Computed values

monoclinic Li3NiCO7P (P2_1/m, no. 11) by r2SCAN+U => net magnetization 0.00 μ_B/atom